Computed values

- YAlSe3 [Pm]: r²SCAN+rVV10 elastic constant (C46) 3.6 GPa
- Au8Zn [No. 71]: r²SCAN states at the Fermi level per eV per atom of its element (Au 5d) 0.093, states at the Fermi level per eV per atom of its element (Zn 3d) 0.004
- Mn2SnF6 [No. 162]: r²SCAN+U electron effective mass 0.74 electron masses
- Sc6NiGe2 [No. 189]: r²SCAN wavelength (dip in reflectance) 610 nm, reflectance (dip in reflectance) 38 %
- NpNi2Ge2 [No. 139]: r²SCAN permittivity at 633 nm (ε1) 0.11, permittivity at 633 nm (ε2) 12
- CuHgH2F6 [P21/c]: r²SCAN electron density of states mass 13 m_e, effective density of conduction states at 300 K 1.2e+21 per cm³, distance to the next conduction band of its spin 0.48 eV, hole density of states mass 21 m_e, effective density of valence states at 300 K 2.4e+21 per cm³, distance to the next valence band of its spin 0.65 eV
- TaPd2Au [No. 47]: r²SCAN interband ε2 (0.5 eV) 43, interband ε2 (0.75 eV) 32, interband ε2 (1 eV) 28, interband ε2 (1.25 eV) 20, interband ε2 (1.5 eV) 20, interband ε2 (2 eV) 21
- C15H16N2 [No. 2]: r²SCAN+rVV10 hole mass (at 10° from [10−1]) 1.6 m_e, hole mass (at 26° from [101]) 7.9 m_e, hole mass (at 17° from the normal to the ac plane) 11 m_e